Formula & Case & Theory & Length of the new Si-F bond in the product [Å] \\
\hline
OCH3-terminated α-cristobalite SiO2(101) at 4.9 OCH3 nm⁻² & etch step (*O)3Si(OCH3) + HF(g) + HF(g) → (*O)3SiF + CH3OH(g) + HF(g) (HF replacing OCH3, with a second HF as the proton's relay), 1.63 nm² supercell & r²SCAN+rVV10 & 1.58 \\